Simulation summary

Calculations on tetragonal GaZn2AgO4 (I-42m) with the study of doping limits (r²SCAN, against HSE06's band edges) yield an n-type doping limit below the conduction band minimum of -0.23 eV, an EF − EV at the p-type doping limit of 1.27 eV and a doping limit (lesser of n-type and p-type) of -0.23 eV.
Calculations on tetragonal BaLi2GeTe4 (I-42m) with the study of doping limits (r²SCAN, against HSE06's band edges) yield an n-type doping limit below the conduction band minimum of -0.26 eV.
With the study of doping limits (r²SCAN, against HSE06's band edges), we obtain for C40 moly disilicide an n-type doping limit below the conduction band minimum of 0.26 eV and an EF − EV at the p-type doping limit of -1.76 eV.
With the study of doping limits (r²SCAN, against HSE06's band edges), we obtain for MgZn3O4 (Cm) an n-type doping limit below the conduction band minimum of -1.53 eV, an EF − EV at the p-type doping limit of 0.25 eV and a doping limit (lesser of n-type and p-type) of -1.53 eV.
With the study of doping limits (r²SCAN+rVV10, against HSE06's band edges), we obtain for orthorhombic InCs3Sb2 (Ibam) an n-type doping limit below the conduction band minimum of 0.18 eV.
With the study of doping limits (r²SCAN+rVV10, against HSE06's band edges), we obtain for ZnZrSe3 (P-3m1) an n-type doping limit below the conduction band minimum of -0.44 eV.
With the study of doping limits (r²SCAN, against HSE06's band edges), we obtain for triclinic OsHf15O32 (P1) an n-type doping limit below the conduction band minimum of 1.24 eV.
With the study of doping limits (r²SCAN+rVV10, against HSE06's band edges), we obtain for BaCaTe2 (Fd-3m) an n-type doping limit below the conduction band minimum of -1.37 eV and an EF − EV at the p-type doping limit of -0.46 eV.
Calculations on trigonal OsMg11Cs12Cl36 (P-31m) with the study of doping limits (r²SCAN+rVV10, against HSE06's band edges) yield an n-type doping limit below the conduction band minimum of 4.18 eV.
Calculations on Mo2Te3Se (P63/mmc) with the study of doping limits (r²SCAN+rVV10, against HSE06's band edges) yield an n-type doping limit below the conduction band minimum of -0.94 eV.
Calculations on orthorhombic B3As2P (Imm2) with the study of doping limits (r²SCAN, against HSE06's band edges) yield an n-type doping limit below the conduction band minimum of -0.29 eV and an EF − EV at the p-type doping limit of -0.98 eV.
Calculations on monoclinic In2CuAgTe2Se2 (C2) with the study of doping limits (r²SCAN+rVV10, against HSE06's band edges) yield an n-type doping limit below the conduction band minimum of 0.09 eV and an EF − EV at the p-type doping limit of -0.09 eV.